Computed values

Formula  Space group  Functional  Shear modulus [GPa]  Young modulus [GPa]  Poisson's ratio  ρ [g cm⁻³]  K [GPa]  Universal anisotropy index A^U
La4InGe2  I-42d  r²SCAN  16.9  45.4  0.34  6.28  47.2  2.7